PBE gives RbMnF<sub>4</sub> (space group I4/mcm, No. 140) a formation enthalpy of -2.60 eV per atom. r2SCAN+U gives NiPd<sub>2</sub>F<sub>9</sub> (space group P321, No. 150) a magnetic moment of 0.08 μB per atom. r2SCAN+U gives Ra<sub>2</sub>VSi<sub>2</sub>O<sub>7</sub>Br (space group P4bm, No. 100) a bulk modulus K of 96 GPa. r2SCAN gives CsKCdO<sub>2</sub> (space group Pnma, No. 62) a r2SCAN electronic dielectric constant of 3.75. HSE06 gives ThZnAsN (space group P4/nmm, No. 129) a calculated VBM–CBM gap of 1.00 eV. r2SCAN gives Rb<sub>2</sub>LiCuO<sub>2</sub> (space group I4/mmm, No. 139) a G of 18 GPa and a Young's modulus (Y) of 47 GPa. r2SCAN gives K<sub>7</sub>Sr<sub>2</sub>Ni (space group C2/m, No. 12) a mean atomic volume of 63.3 Å^3/atom. r2SCAN gives inverse spinel Mn<sub>2</sub>FeO<sub>4</sub> (space group Imma, No. 74) a formation enthalpy of -1.92 eV per atom.